Calculated properties

DD-RSH-CAM predicts that C incorporated on the Al sublattice in cubic InAl₃As₄ (P-43m, No. 215) (alloy with ordered site occupancies) (remark: a charge may not be stable; this method missed its lab check) has a lowest charge state that is stable of -2 e.

r2SCAN with HSE06 band edges gives Pt incorporated on the Si sublattice in orthorhombic silicon carbodiimide nitride (Aea2, No. 41) (remark: the carriers may be the host's own; a charge may not be stable) a lowest charge state that is stable of -4 e.

hybrid DFT (HSE06) predicts that Ag in an interstitial position in zinc-blende ZnTe (remark: a lower state may be missing; the guest may have taken a host atom's site; this method missed its lab check) has a lowest charge state that is stable of -1 e.